crystal  system  functional  remark  mean cation Bader charge in cation plane 1 [e]  mean cation Bader charge in cation plane 2 [e]  mean cation Bader charge in cation plane 3 [e]  mean cation Bader charge in cation plane 4 [e]  mean cation Bader charge in cation plane 5 [e]  mean cation Bader charge in cation plane 6 [e]
short-circuited TiN(111)/Al0.67Sc0.33N(0001)/TiN(111) capacitor with a wurtzite film and Ti-terminated electrodes  8 cation planes thick, ordered alloy with zigzag chains of the rarer cation, rock-salt TiN strained to fit the film, abrupt single-domain model, with 1/3 H added for each outermost cation at its top interface, polarized away from the top interface, planes counted from the interface that the polarization points away from  r2SCAN+rVV10  not checked against measurements; the electrode is strained by up to 5.6%  2.18  2.23  2.23  2.23  2.23  2.23
capacitor stack at 0 V (film: wurtzite Ga0.67Sc0.33N (0001), both electrodes: Hf (0001))  8 cation layers, zigzag-chain ordered alloy, hcp Hf lattice-matched to the film, monodomain, layer 1 at the interface at the tail of P  r2SCAN+rVV10  not checked against measurements; an interface reacted  0.27  1.65  1.69  1.70  1.70  1.70
MFM capacitor at V = 0 (film: Pca21 Hf0.5Zr0.5O2 (001), both electrodes: TiN (111) with Ti termination)  8 cation planes thick, ordered alloy, rock-salt TiN strained to fit the film, abrupt single-domain model, polarization counted from cubic fluorite, with Pt in place of the metal of the electrode's first plane at its top interface, polarized away from the top interface, planes counted from the interface that the polarization points away from  r2SCAN+rVV10  not checked against measurements; an electrode reconstructed; the film became distorted at an interface  2.60  2.67  2.67  2.67  2.67  2.65
short-circuited Ru(0001)/ZrO2(111)/Ru(0001) capacitor with a polar Pca2_1 film  6 cation planes thick, hcp Ru strained to fit the film, abrupt single-domain model, polarization counted from cubic fluorite, polarized from bottom to top, with one O vacancy just above cation plane 1 from the bottom (by its place in the cubic fluorite), on a site that is fourfold in the bulk, one per 46 Å², neutral cell, planes counted from the interface that the polarization points away from  r2SCAN+rVV10  not checked against measurements  2.50  2.67  2.68  2.68  2.68  2.52
shorted Hf0.5Zr0.5O2-based FeCAP (Pca21 phase, (001) orientation) with CoSi2(001) electrodes terminated by silicon  8 cation planes thick, ordered alloy, fluorite-type CoSi2 strained to fit the film, abrupt single-domain model, polarization counted from cubic fluorite, with 1 O added for each outermost cation at its top interface, polarized away from the top interface, planes counted from the interface that the polarization points away from  r2SCAN+rVV10  not checked against measurements; the electrode is strained by up to 5.1%  2.67  2.67  2.67  2.67  2.67  2.67
short-circuited Pt(110)/HfO2(001)/Pt(110) capacitor with a polar Pca2_1 film  8 cation planes thick, fcc Pt strained to fit the film, abrupt single-domain model, polarization counted from cubic fluorite, polarized from bottom to top, with one O moved from the film's outermost layer into the electrode at the bottom interface, one per 79 Å², neutral cell, planes counted from the interface that the polarization points away from  r2SCAN+rVV10  not checked against measurements; the electrode is strained by up to 6.2%; an electrode reconstructed; the defect may be spread over several sites  2.56  2.65  2.65  2.65  2.66  2.66
ferroelectric orthorhombic (Pca2_1) Hf0.5Zr0.5O2(111) sandwiched between short-circuited Pt(111) electrodes  6 cation planes thick, ordered alloy, fcc Pt strained to fit the film, abrupt single-domain model, polarization counted from cubic fluorite, with La in place of all the outermost cations and 1/2 O removed for each outermost cation at its top interface, polarized away from the top interface, planes counted from the interface that the polarization points away from  r2SCAN+rVV10  not checked against measurements  2.01  2.67  2.67  2.67  2.67  2.59